Calculated properties

r²SCAN+rVV10 gives CaB2C2 (I4/mcm) a calculated density of 2.72 g/cm³, a decomposition energy (negative if stable) of -76 meV per atom and an atomization energy per atom of 6.48 eV per atom. r²SCAN gives Ca2Bi2O5 (P-1) a static dielectric constant of 21. r²SCAN+rVV10 gives ZnInAsTe (Pmm2) an enthalpy of formation of -0.4 eV per atom. r²SCAN gives the (001) TiTaSbO6 surface (P-1) (same orientation, cut at a different position) (remark: may be polar) a γ_surf of 1.6 J/m2.